Simulation summary

Formula; Space group; System; Theory; E_vac − E_VBM [eV]
FrLuS2; R-3m; (11-20) surface plane, d_slab = 9.9 Å; HSE06; 4.40
GaO4Ta; C2/m; (001) surface plane, d_slab = 6.4 Å; SOGGA; 6.85